DFT results

Within PBE, Ca2FeH6 (calcium iron hydride) (Fm-3m) is found to have an E_f of -0.54 eV atom⁻¹. tantalum tungsten sulfide (Ta3WS8) (R3m) was studied in r2SCAN+rVV10, where its ρ equals 7.12 g/cm3, its signed distance to the hull of all other phases (positive above) equals 11 meV per atom and its total DOS at the Fermi energy equals 0.55 per eV per atom. Zr5Ga3B (P63/mcm) was studied in r2SCAN, where its ρ equals 6.77 g/cm3, its signed distance to the hull of all other phases (positive above) equals 21 meV per atom, its atomization energy per atom equals 5.47 eV atom⁻¹ and its total DOS at the Fermi energy equals 0.68 per eV per atom. Within r2SCAN, LiWN2 (P63/mmc) is found to have a magnetic moment of 0.13 Bohr magnetons per atom. Within r2SCAN+rVV10, Al(OH)3 (R3c) is found to have an E_f of -1.90 eV atom⁻¹. In the lab, Al(OH)3 (gibbsite, P21/c) shows a formation enthalpy of -1281.4 kJ/mol (298 K). Within HSE06, zirconium iridium bismuth antimonide (Zr2Ir2BiSb) (P3m1) is found to have a theoretical band gap of 1.52 eV. TcF4 (technetium tetrafluoride) (Fdd2) was studied in r2SCAN, where its magnetic moment equals 0.00 Bohr magnetons per atom. barium nickel platinum oxide (BaNi2PtO6) (P312) was studied in r2SCAN, where its theoretical minimum direct band gap equals 0.88 eV. Within r2SCAN, K2Cd2MnS4 (C2/c) is found to have an E_f of -1.10 eV atom⁻¹. Within r2SCAN+rVV10, La2NbReN6 (Pc) is found to have an atomic volume of 13.0 Å³/atom. Mn3SeS2 (Cmcm) (transition: Néel) was studied in r2SCAN fit to orders, Monte Carlo, where its T_N from exchange constants fitted to spin-configuration energies equals 545 K. RbAs2F7 (C2/m) was studied in r2SCAN, where its magnetic moment equals 0.00 Bohr magnetons per atom. Within r2SCAN, AuCN (aurous cyanide) (P6mm) is found to have a magnetic moment of 0.00 Bohr magnetons per atom. Within r2SCAN, ordered W0.5Mo0.5F3 (P2/c) is found to have a theoretical minimum direct band gap of 1.94 eV. Within PBE, KLi2Bi (Pmmn) is found to have an atomic volume of 29.7 Å³/atom. Within r2SCAN, Th2Co15Al2 (R-3m) is found to have a magnetic moment of 1.18 Bohr magnetons per atom. hafnium niobium tungsten nitride (Hf2NbWN2) (P4mm) was studied in r2SCAN, where its E_f equals -1.22 eV atom⁻¹. Within PBEsol, Bi2FeAlO6 (C2/m) is found to have a theoretical minimum direct band gap of 0.49 eV. Within HSE06, KB3O5 (potassium triborate) (Pmc2_1) is found to have an E_f of -2.42 eV atom⁻¹. Experimentally, K2B6O10 (phase not stated) has a formation enthalpy of -1107.4 kcal/mol (polycrystal, 298 K, solution calorimetry). LiLa2AsO6 (R-3) was studied in G0W0 with the Bethe-Salpeter equation (from r2SCAN) (remark: estimated for the indirect exciton, with the direct one at 6.82 eV), where its theoretical optical energy gap from BSE on top of G0W0 equals 6.58 eV. the V-Au-Al compound VAuAl (P6_3/mmc) was studied in r2SCAN, where its bulk modulus K equals 135 GPa. Within HSE06, Cs3ZnP2H (Cm) is found to have a theoretical band gap of 1.86 eV. Within r2SCAN, Be3B2O6 (C2) is found to have a bulk modulus K of 223 GPa. Ag2NiF8 (P-1) was studied in r2SCAN+U, where its ρ equals 4.79 g/cm3. Co2O(PO4) (P-1) was studied in r2SCAN+U, where its elastic shear modulus equals 65 GPa and its tensile modulus equals 166 GPa. the Th-Pd-Ga-Al compound Th3Pd2Ga5Al4 (Immm) was studied in r2SCAN, where its theoretical band gap equals 0.00 eV. Within HSEsol, KAlSiS4 (I-4) is found to have a theoretical minimum direct band gap of 5.10 eV, a ρ of 2.06 g/cm3 and a signed distance to the hull of all other phases (positive above) of 61 meV per atom. MgVO3 (R-3) was studied in PBEsol, where its max. atomic moment equals 0.75 Bohr magnetons, its μ_0M_s equals 0.24 T, its absolute spin polarisation at the Fermi level equals 100 % and its magnetic energy difference ΔE = E_other − E_FM (lowest-energy other order) equals 10 meV per magnetic atom. Within r2SCAN, vanadium chromium silicide (VCr2Si) (Fm-3m) is found to have a theoretical band gap of 0.00 eV. BaAl2SiS6 (P1) was studied in HSE06, where its theoretical band gap equals 3.74 eV. the Sc-Pd-Al compound ScPdAl (Pnma) was studied in r2SCAN, where its magnetic moment equals 0.00 Bohr magnetons per atom. mercury telluride (Hg7Te3) (Cmc2_1) (spin-unpolarized) was studied in r2SCAN, where its E_f equals -0.09 eV atom⁻¹.